Simulation summary

Compound, Space group, Case, Method, Remark, Result
SrLaYAg, P4mm, -, DFT-PBEsol, -, density of states within about 0.2 eV of the Fermi energy 1.173 states/eV per atom; mean magnitude of the group velocity on the Fermi surface 2.664 10⁵ m/s; Hill shear modulus 16.83 GPa; isotropic Young's modulus in the Voigt–Reuss–Hill (VRH) scheme 42.85 GPa; elastic modulus C11 59.88 GPa; elastic modulus C12 14.18 GPa
Ba2Ge3Sn, Pmm2, -, N12, -, density of states within about 0.2 eV of the Fermi energy 0.461 states/eV per atom
Ta5W, C2/m, -, DFT-PBEsol, -, density of states within about 0.2 eV of the Fermi energy 1.109 states/eV per atom
MoAs2, C2/m, +0.8% biaxial strain in the (001) plane, DFT (r2SCAN), -, density of states within about 0.2 eV of the Fermi energy 0.353 states/eV per atom; E_strain 1.941 meV atom⁻¹; mean in-plane stress (negative in compression) 2.179 GPa
TiNb2MoN4, P3m1, -, hybrid DFT (HSE06), -, density of states within about 0.2 eV of the Fermi energy 0.297 states/eV per atom
TiNb2, Cmmm, -, optB88-vdW, -, density of states within about 0.2 eV of the Fermi energy 1.602 states/eV per atom
HfNiCuIn, F-43m, -, WC, -, density of states within about 0.2 eV of the Fermi energy 0.418 states/eV per atom; mean magnitude of the group velocity on the Fermi surface 4.390 10⁵ m/s
CdZnGaAl2, I4mm, -, hybrid DFT (HSE06), -, density of states within about 0.2 eV of the Fermi energy 0.216 states/eV per atom
VNbC2, I41/amd, -, r2SCAN+rVV10, -, density of states within about 0.2 eV of the Fermi energy 0.501 states/eV per atom
W6MoRh, Cmmm, -, hybrid DFT (HSE06), -, density of states within about 0.2 eV of the Fermi energy 0.615 states/eV per atom
Ni3ZnC, Pm-3m, (001)-plane biaxial strain: -0.8%, optB88-vdW, -, density of states within about 0.2 eV of the Fermi energy 0.948 states/eV per atom; E_strain 1.655 meV atom⁻¹; mean in-plane stress (negative in compression) -3.172 GPa
CaCo2O6, P-31m, -, TM, -, density of states within about 0.2 eV of the Fermi energy 0.560 states/eV per atom; spin polarization near E_F -99.98 %; maximum spin magnetic moment on a single atom 1.038 μ_B
ScNi2Al, P63/mmc, -, rev-vdW-DF2, -, density of states within about 0.2 eV of the Fermi energy 0.761 states/eV per atom
La2ZnAgGe2, P-6m2, -, MS-B86bl, -, density of states within about 0.2 eV of the Fermi energy 0.827 states/eV per atom
HfZrNbTe6, P3m1, (0001)-plane biaxial strain: +1.6%, vdW-DF3-opt2, -, density of states within about 0.2 eV of the Fermi energy 0.496 states/eV per atom
Ru2Al3, P-3m1, -, WC, -, density of states within about 0.2 eV of the Fermi energy 0.376 states/eV per atom
LaIr2B2N, I4/mmm, -, hybrid DFT (HSE06), -, density of states within about 0.2 eV of the Fermi energy 0.109 states/eV per atom
LaPtCu2, R3m, -, r2SCAN+rVV10, -, density of states within about 0.2 eV of the Fermi energy 0.413 states/eV per atom; mean magnitude of the group velocity on the Fermi surface 4.715 10⁵ m/s
PtGe, P3m1, on the lattice of SnGe, hybrid DFT (HSE06), -, density of states within about 0.2 eV of the Fermi energy 0.399 states/eV per atom
Y2Ni3P4, P-4m2, -, LAK, -, density of states within about 0.2 eV of the Fermi energy 0.301 states/eV per atom
MoGeO2, C2/m, -, DFT (r2SCAN), doubtful, density of states within about 0.2 eV of the Fermi energy 0.328 states/eV per atom
BaSn2Ge2, I4/mmm, -, HISS+SOC, -, density of states within about 0.2 eV of the Fermi energy 0.314 states/eV per atom
ZrPd3Au2, Cmmm, (001)-plane biaxial strain: +2%, hybrid DFT (HSE06), -, density of states within about 0.2 eV of the Fermi energy 0.271 states/eV per atom; E_strain 7.278 meV atom⁻¹; mean in-plane stress (negative in compression) 3.284 GPa
MgFeF6, R-3, +1.6% biaxial strain in the (0001) plane, OFR2, -, density of states within about 0.2 eV of the Fermi energy 0.588 states/eV per atom; spin polarization near E_F 100 %; maximum spin magnetic moment on a single atom 3.288 μ_B
Au4Zn, I4/mmm, -, DFT-PBEsol, -, density of states within about 0.2 eV of the Fermi energy 0.271 states/eV per atom; isotropically averaged Drude plasma energy 8.297 eV; free-carrier plasma energy in the ab plane 8.372 eV; intraband plasma frequency ω_p (E ∥ c) 8.146 eV; orientation-averaged ρλ product 8.851 10⁻¹⁶ Ω m²; (ρλ)_ab 8.475 10⁻¹⁶ Ω m²
Ag2TlBSe4, I-4, -, DFT-PBEsol, -, density of states within about 0.2 eV of the Fermi energy 0.067 states/eV per atom; Hill shear modulus 15.97 GPa; isotropic Young's modulus in the Voigt–Reuss–Hill (VRH) scheme 44.09 GPa; elastic modulus C11 78.83 GPa; elastic modulus C12 54.01 GPa; elastic modulus C13 53.75 GPa
AgScGa, P63/mmc, -, r2SCAN+D3(BJ)-ATM, -, density of states within about 0.2 eV of the Fermi energy 0.602 states/eV per atom
HfZr4, Immm, -, DFT-PBEsol, -, density of states within about 0.2 eV of the Fermi energy 0.909 states/eV per atom
W4Mo, Fmmm, -, DFT (r2SCAN), -, density of states within about 0.2 eV of the Fermi energy 0.441 states/eV per atom
MnZn2CoSe4, P-42m, -0.75% strain applied along the [001] axis, DFT-PBEsol, doubtful, "density of states within about 0.2 eV of the Fermi energy 0.560 states/eV per atom; spin polarization near E_F 99.99 %; maximum spin magnetic moment on a single atom 3.322 μ_B; E_strain 0.051 meV atom⁻¹; σ (uniaxial, tension positive) -0.313 GPa"
LaYGa2In2, P-3m1, -, TM, -, density of states within about 0.2 eV of the Fermi energy 0.461 states/eV per atom
Co3NiSi4, R3, -, hybrid DFT (HSE06), -, density of states within about 0.2 eV of the Fermi energy 0.277 states/eV per atom